compound	symmetry	system	functional	remark	result
B4Co3Re4	No. 127	-	PBE	-	formation energy -0.2 eV/atom
Ba2VNbO6	P4/mmm	-0.75% uniaxial strain along [001]	PBEsol	-	volume 13 Å³/atom
ordered Hg0.25Zn0.75S0.75Se0.25	No. 156	-	MACE-MPA-0 (machine-learned potential)	without LO-TO splitting	highest zone-center phonon frequency 308 cm-1
Sc2ZrSiO7	Cmc21	-	PBE	-	density 4.210 g/cm³; mean distance to the nearest neighbour 1.894 Å; lattice constant a 3.508 Å; lattice constant b 27.59 Å; lattice constant c 5.235 Å; mean distance from the Si site to its 5 nearest neighbours 1.761 Å
In2GaAlP4	P-42m	-	MACE-MPA-0 (machine-learned potential)	-	formation energy -0.4 eV/atom
InGa4AlN6	P3m1	-	HSE06@PBE	-	theoretical band gap 2.2 eV
BeO2Zn	No. 122	-	PBE	-	lowest optical phonon at the zone centre (negative if imaginary) 165.8 cm⁻¹; mean electronic relative permittivity 3.857; long-wavelength refractive index (mean over directions) 1.964; birefringence (extraordinary less ordinary index) -0.022
MoS4Sn	No. 187	-	LDA	-	lowest optical phonon at the zone centre (negative if imaginary) 37.38 cm⁻¹
In6S2Se3Te	-	2D sheet, in-plane εxx = εyy = -1.2%	LDA	-	ionization energy 6.1 eV
Al3BAs4	R3m	-	PBE	-	theoretical band gap 0.4 eV
ordered Hf0.5Ti0.5GeSi	No. 5	-	PBE	-	density of states within about 0.2 eV of the Fermi level 0.351 states/eV per atom
GeO7SiY2	No. 8	-	PBE	-	mean distance from the Y site to its 6 nearest neighbours 2.286 Å